First-principles data

Crystal; Symmetry; Theory; Remark; Cell volume per atom [Å³/atom]
Sn2CdHgS4; P2/m; GGA-PBEsol; -; 24.4
NbCu2; Immm; PET-OMat-S (machine-learned potential); doubtful: it relaxed to a cell whose proportions differ from the given one's by over 8%; 14.0
SnGe2SiTe8; P-4; MACE-MPA-0+D3(BJ) (machine-learned potential); -; 32.7
Ba3Mg3In2Ga; P-62m; GGA-PBEsol; -; 31.1
MnRu3; Pmmn; PET-OMat-S (machine-learned potential); -; 13.1
Zn4STe3; P-43m; r²SCAN; -; 26.1
Ag2SnS2Se; Cmc2_1; PET-OMAD-S (machine-learned potential); -; 24.7
Zn3SSe2; Cc; HSE; -; 22.0